Calculated properties

At the GGA-PBEsol level, Sb/Ti(0001) (single adatom, B step, triangular microfacet) shows a ΔE(terrace → step foot) of -0.587 eV.
At the finite-field PBEsol level, those unreacted Si-H bonds that were held in place (6 per cell) around the step GaCl3(g) → GaCl2* + Cl* (at two bonded surface atoms (bare Si and bare Si)) on otherwise hydrogen-terminated Si(110) surface (A_cell = 1.3 nm²) (remark: not checked against measurements; the product may have lower forms; each bond is taken as a local mode) shows a ΣI_IR of their stretches (after the step, E ∥ surface normal) of 16 km/mol.
According to PBEsol ΔSCF on r2SCAN+rVV10 geometries, a Zr atom (bonded to 3 N, H and 5 C, and to O of the surface) of intact adsorbed ZrCp(NMe2)3 on bare monoclinic ZrO2(-111) (coverage 0.75 per nm²) (remark: not checked against measurements; less sure for a transition metal in a compound) has a Zr 3d5/2 chemical shift relative to Zr bonded to 3 N and 5 C in gaseous cyclopentadienyltris(dimethylamido)zirconium of 1.34 eV.
According to PBE0-D3(BJ) on r2SCAN+rVV10 geometries, the reaction Si-Si + NH3 → Si-NH2 + H-Si of one molecule with one Si-Si bond in silicon-rich amorphous SiN:H containing 13 at.% hydrogen (modeled as Si₅₂N₅₆H₁₆) (Si–Si bond of 2.37 Å selected to give a low product energy, with 3 N and 1 Si around the attacked Si and 3 N plus 1 Si on the leaving Si, at angles of 98°, 98° and 117° to the bond) (remark: barely checked against measurements; the glass is a bond-switching model; other bonds change too; probably about 0.2 eV too low, to judge by coupled cluster on molecules) has a transition-state energy relative to the gas-phase molecule and pristine glass of 2.97 eV.